{"formula": "Al4PAsSb2 (11-20)", "sg": "P3m1", "case": "8.3 Å film", "xc": "EV93", "E_vac − E_CBM [eV]": 3.36}
{"formula": "Rb2K2BeAs2", "case": "slab cut parallel to the (11-20) plane, about 8 Å thick (on the ordered crystal's own axes)", "xc": "HISS", "E_vac − E_CBM [eV]": 2.18}
{"formula": "MgCd2S3", "case": "(10-10) film, about 10 Å thick ({211} on the underlying cubic axes), with Hg for the outermost Cd", "xc": "HSE06", "E_vac − E_CBM [eV]": 4.65}
{"formula": "AsP", "sg": "P21/m", "case": "atomically thin sheet, 3 layers", "xc": "r2SCAN+D4", "E_vac − E_CBM [eV]": 4.37}
{"formula": "sodium aluminum tetrafluoride (110)", "sg": "Cmcm", "case": "7.1 Å film", "xc": "r2SCAN", "E_vac − E_CBM [eV]": 1.32}
{"formula": "GaAl3As2Sb2", "sg": "P3m1", "case": "(11-20) surface, 4.2 Å film", "xc": "HSE06", "E_vac − E_CBM [eV]": 3.58}
{"formula": "Ba2HfOS3 (010)", "sg": "Immm", "case": "5.0 Å film", "xc": "HSEsol", "E_vac − E_CBM [eV]": 1.75}
{"formula": "Cs2Pd3S4 (110)", "sg": "Fmmm", "case": "5.4 Å film", "xc": "HSE06", "E_vac − E_CBM [eV]": 2.73}
{"formula": "Mg6SSe5 (010)", "sg": "C2/m", "case": "11.5 Å film", "xc": "optB86b-vdW", "E_vac − E_CBM [eV]": 3.92}
{"formula": "Cs2NiPo2 (100)", "sg": "Immm", "case": "7.9 Å film", "xc": "HISS", "E_vac − E_CBM [eV]": 1.90}
{"formula": "Cs2LiCrBr6 (11-20)", "sg": "P-3m1", "case": "11.2 Å film", "xc": "BLYP", "E_vac − E_CBM [eV]": 4.20}
{"formula": "Tl4InBr5 (110)", "sg": "I4/m", "case": "22.0 Å film", "xc": "HISS+SOC", "E_vac − E_CBM [eV]": 2.98}
{"formula": "YCr2O6 (10-11)", "sg": "P-31m", "case": "12.7 Å film", "xc": "r2SCAN", "E_vac − E_CBM [eV]": 5.32}
{"formula": "Hf2S3Te", "case": "atomically thin sheet", "xc": "GAM", "remark": "doubtful", "E_vac − E_CBM [eV]": 4.88}
{"formula": "InAlS2 (010)", "sg": "Ima2", "case": "18.0 Å film", "xc": "mBEEF", "E_vac − E_CBM [eV]": 3.63}
{"formula": "LaAgF4 (101)", "sg": "P4/mmm", "case": "6.6 Å film", "xc": "vdW-DF-cx", "E_vac − E_CBM [eV]": 3.20}